Calculated properties

1. Y2Ni3ZnGa4 (space group P-4m2): HISS near-Fermi-level density of states (DOS, window half-width ≈ 0.4 eV) 0.440 states/eV per atom